First-principles data

tetragonal Ca4Mg3Al (space group P4/mmm)
functional: DFT (r2SCAN)
plasma frequency: 4.88 eV
rms Fermi velocity: 6.45 ×10⁵ m/s
resistivity times mean free path: 14.2 ×10⁻¹⁶ Ω m²
lowest plasma frequency: 4.48 eV
highest plasma frequency: 5.07 eV
resistivity times mean free path along best axis: 13.1 ×10⁻¹⁶ Ω m²

tetragonal Y5CuIn4 (space group P4/mmm)
functional: DFT (r2SCAN)
plasma frequency: 3.33 eV
rms Fermi velocity: 4.26 ×10⁵ m/s
resistivity times mean free path: 22.3 ×10⁻¹⁶ Ω m²
lowest plasma frequency: 2.31 eV
highest plasma frequency: 3.73 eV
resistivity times mean free path along best axis: 18.5 ×10⁻¹⁶ Ω m²

monoclinic YRuGeSi (space group P21/m)
functional: DFT (r2SCAN)
plasma frequency: 3.73 eV
rms Fermi velocity: 5.31 ×10⁵ m/s
resistivity times mean free path: 21.1 ×10⁻¹⁶ Ω m²
lowest plasma frequency: 2.90 eV
highest plasma frequency: 4.14 eV
resistivity times mean free path along best axis: 17.9 ×10⁻¹⁶ Ω m²

tetragonal CaY5In4 (space group P4/mmm)
functional: DFT (r2SCAN)
plasma frequency: 1.98 eV
rms Fermi velocity: 3.03 ×10⁵ m/s
resistivity times mean free path: 44.6 ×10⁻¹⁶ Ω m²
lowest plasma frequency: 1.39 eV
highest plasma frequency: 2.22 eV
resistivity times mean free path along best axis: 38.4 ×10⁻¹⁶ Ω m²

orthorhombic LaCoGa4 (space group Pmma)
functional: DFT (r2SCAN)
plasma frequency: 2.22 eV
rms Fermi velocity: 3.80 ×10⁵ m/s
resistivity times mean free path: 41.8 ×10⁻¹⁶ Ω m²
lowest plasma frequency: 1.84 eV
highest plasma frequency: 2.61 eV
resistivity times mean free path along best axis: 29.2 ×10⁻¹⁶ Ω m²

tetragonal BaPtAl3 (space group I4mm)
functional: DFT (r2SCAN)
plasma frequency: 4.75 eV
rms Fermi velocity: 6.27 ×10⁵ m/s
resistivity times mean free path: 14.3 ×10⁻¹⁶ Ω m²
lowest plasma frequency: 4.05 eV
highest plasma frequency: 5.06 eV
resistivity times mean free path along best axis: 12.3 ×10⁻¹⁶ Ω m²

orthorhombic MgSn2Sb2 (space group Cmc21)
functional: r2SCAN+rVV10
plasma frequency: 2.79 eV
rms Fermi velocity: 6.30 ×10⁵ m/s
resistivity times mean free path: 42.5 ×10⁻¹⁶ Ω m²
lowest plasma frequency: 1.87 eV
highest plasma frequency: 3.17 eV
resistivity times mean free path along best axis: 33.0 ×10⁻¹⁶ Ω m²

orthorhombic Rh4CuGa3 (space group Pmmm)
functional: DFT (r2SCAN)
plasma frequency: 4.28 eV
rms Fermi velocity: 4.59 ×10⁵ m/s
resistivity times mean free path: 13.7 ×10⁻¹⁶ Ω m²
lowest plasma frequency: 4.12 eV
highest plasma frequency: 4.58 eV
resistivity times mean free path along best axis: 11.6 ×10⁻¹⁶ Ω m²